Calculated properties

With PBEsol, we obtain for Rh self-diffusion along the coincidence interface of Rh(111) with N-terminated WC-type TaN(0001) (matched at 16:13 surface cells, rotated by 13.9°, TaN strained by 1.5% and 1.5%) (remark: the same calculation in r2SCAN missed its lab check; an idealized interface) a Rh vacancy formation energy of 0.44 eV and a self-interstitial formation energy E_f^SIA of Rh of 4.87 eV.
With RPBE, we obtain for Rh self-diffusion along the coincidence interface of Rh(111) with bcc Ta(110) (matched at 6:5 surface cells, rotated by 19.5°, Ta strained by -0.4% and -2.4%) (remark: the same calculation in r2SCAN missed its lab check; an idealized interface; metastable, as the host can rebuild around the defect) a Rh vacancy formation energy of 1.46 eV.
With RPBE, we obtain for Rh self-diffusion along the Σ5 (001) twist grain boundary in fcc Rh (remark: the same calculation in r2SCAN missed its lab check) a Rh vacancy formation energy of 1.17 eV.
With RPBE+D4, we obtain for Rh self-diffusion along the coincidence interface of Rh(111) with two sheets of graphene (matched at 13:16 surface cells, rotated by 13.9°, graphene strained by -1.6% and -1.6%) (remark: the same calculation in r2SCAN missed its lab check; an idealized interface; its dispersion energy is unsure) a Rh vacancy formation energy of 1.71 eV and a self-interstitial formation energy E_f^SIA of Rh of 2.03 eV.